Calculated properties

Formula, Symmetry, Theory, Density of states at the Fermi energy [per eV per atom]
PdIn4, I4/mmm, r²SCAN, 0.43